Computed values

When a manganese atom occupying a magnesium lattice site in InMgCuTe3 (space group Cm, No. 8) is calculated with r2SCAN+rVV10 with HSE06 band edges, the number of unpaired spins in charge state 0 is 5. When a molybdenum atom occupying a vanadium lattice site in V3AlO9 (space group C2/c, No. 15) (site 8f at 0.12 0.1 0.18) is calculated with r2SCAN with HSE06 band edges (remark: further charges may be stable), the number of unpaired spins in charge state +1 is 0.00 and the number of unpaired spins in charge state 0 is 1. When a nitrogen atom occupying a sulfur lattice site in Cd2MgS3 (space group Imm2, No. 44) (site 2b at 0 0.5 0.27) is calculated with r2SCAN with HSE06 band edges (remark: further charges may be stable), the number of unpaired spins in charge state +3 is 2, the number of unpaired spins in charge state +2 is 1, the number of unpaired spins in charge state 0 is 1 and the number of unpaired spins in charge state -1 is 0.00. When an oxygen interstitial in SnPtCa2O6 (space group P2_1/c, No. 14) is calculated with r2SCAN with HSE06 band edges (remark: further charges may be stable), the number of unpaired spins in charge state 0 is 0.00 and the number of unpaired spins in charge state -1 is 1.